First-principles data

monoclinic CaV₂O₆ (C2/m, No. 12), -1.2% isotropic strain within the (001) plane by AK13 -> computed direct gap Eg,dir 3.145 eV
orthorhombic SnSeTe (I2₁2₁2₁, No. 24) by B1WC -> computed direct gap Eg,dir 2.060 eV, median of the optical transition energies 4.998 eV
monoclinic Ba₂SnTe₃ (C2/c, No. 15), +1.5% biaxial strain parallel to (001), zero out-of-plane strain by B1WC -> computed direct gap Eg,dir 2.614 eV
orthorhombic Cs₃ReO₄ (Imm2, No. 44) by DFT-r2SCAN -> computed direct gap Eg,dir 2.223 eV
tetragonal InGa₂BP₄ (P4̄m2, No. 115) by DFT-HSE06 -> computed direct gap Eg,dir 1.231 eV
trigonal Bi₂Sb₄SeTe₈ (P3m1, No. 156) by PBE0 -> computed direct gap Eg,dir 1.000 eV
orthorhombic CsGaTe₂ (Ama2, No. 40) by r2SCANh -> computed direct gap Eg,dir 2.379 eV
orthorhombic HfZrO₄ (Cmmm, No. 65) by DFT-HSE06 -> computed direct gap Eg,dir 5.339 eV, G_Hill 107.8 GPa, Young's modulus (Voigt–Reuss–Hill average) 278.9 GPa, Poisson's ratio (Voigt–Reuss–Hill average) 0.294, vL (polycrystal) 7.089 km s⁻¹, polycrystalline shear wave velocity 3.830 km s⁻¹
trigonal Pb₂BeCd₃Se₆ (P3m1, No. 156) by DFT-HSE06 -> computed direct gap Eg,dir 1.594 eV, directionally averaged hole effective mass (harmonic mean) 0.443 m_0
tetragonal BeMnTe₂ (I4̄2d, No. 122) by RS-DDH -> computed direct gap Eg,dir 2.805 eV, maximum site-projected spin moment 4.399 Bohr magnetons, median of the optical transition energies 5.787 eV
In3AlP2Sb2 (Amm2), +2% uniaxial strain along [100], other dimensions held by SCAN (remark: doubtful: the gap is so narrow that the bands may be crossed or inverted) -> computed direct gap Eg,dir 0.078 eV
trigonal YLuAl₂O₆ (P3̄m1, No. 164), -1% strain applied along the [11̄00] axis by vdW-DF-C09 -> computed direct gap Eg,dir 3.954 eV
orthorhombic SnO₂ (Ama2, No. 40) by DFT-HSE06 -> computed direct gap Eg,dir 3.970 eV, median of the optical transition energies 9.902 eV [experiment: SnO2 (rutile, P42/mnm): band gap = 3.7 eV]
C13H11Br2N2Sb (Cm), +1.6% biaxial strain in the (001) plane, other dimensions held by GW (G₀W₀@r2SCAN) -> computed direct gap Eg,dir 4.361 eV
trigonal Ba₃SSe₂ (P3̄m1, No. 164), +2% isotropic strain within the (112̄0) plane by GW (G₀W₀@r2SCAN) -> computed direct gap Eg,dir 3.636 eV
tetragonal Ba₂Ca₂SbBiSe (I4mm, No. 107) by vdW-DF-cx -> computed direct gap Eg,dir 0.988 eV
AuCl3 (P21/c), +1% biaxial strain in the (001) plane by r2SCAN+D3(BJ) -> computed direct gap Eg,dir 1.502 eV
trigonal AlSiO₃ (P3̄1m, No. 162), +1.5% isotropic strain within the (0001) plane by DFT-HSE06 -> computed direct gap Eg,dir 6.859 eV, directionally averaged hole effective mass (harmonic mean) 0.791 m_0, E_strained − E_unstrained 6.212 meV/atom, half-trace of the in-plane stress tensor (compression negative) 6.312 GPa
orthorhombic CsAgZnSe₂ (Cmme, No. 67), in the unit cell of CsAuZnSe₂ by DFT-PBEsol -> computed direct gap Eg,dir 1.958 eV
triclinic C₁₀H₁₄MgN₄O₈ (P1̄, No. 2), +1.5% biaxial strain parallel to (001), zero out-of-plane strain by HSE06+D3 -> computed direct gap Eg,dir 4.851 eV
trigonal Cd₃Zn₃SSe₅ (P3m1, No. 156) by M06-SX -> computed direct gap Eg,dir 1.742 eV, directionally averaged hole effective mass (harmonic mean) 0.399 m_0
tetragonal Sr₄PbS₅ (I4/m, No. 87) by DFT-r2SCAN -> computed direct gap Eg,dir 2.772 eV
tetragonal Na₂ZnF₄ (I4/mmm, No. 139) by DD-PBE0 -> computed direct gap Eg,dir 10.95 eV
tetragonal CaB₂S₄ (I4/m, No. 87) by r2SCANh -> computed direct gap Eg,dir 3.825 eV